B4 zinc oxide, Cu-for-Zn substitution neighboring a Zn vacancy, charge 0, spin 3/2, about C1 symmetry, nucleus: Zn with 4 O at 1.94 to 2.00 Å, 5.63 Å from the atom with the most spin by hybrid DFT (HSE06) (remark: sensitive to the k-mesh; the isotropic part lacks core polarization) => ⁶⁷Zn principal hyperfine coupling constant (smallest in magnitude) -5.21 MHz, ⁶⁷Zn principal hyperfine coupling constant (intermediate in magnitude) -5.66 MHz, ⁶⁷Zn principal hyperfine coupling constant (largest in magnitude) -7.10 MHz
InGaZnO4 in P2/m, Tc on Ga's site, Ga and Zn ordered in rows, charge +2, spin 1, about Cs symmetry, nucleus: Zn with 4 O at 1.93 to 2.05 Å, 3.29 Å from the atom with the most spin, mean of 2 alike by hybrid DFT (HSE06) (remark: the isotropic part lacks core polarization) => ⁶⁷Zn principal hyperfine coupling constant (smallest in magnitude) 3.37 MHz, ⁶⁷Zn principal hyperfine coupling constant (intermediate in magnitude) 3.53 MHz, ⁶⁷Zn principal hyperfine coupling constant (largest in magnitude) 4.18 MHz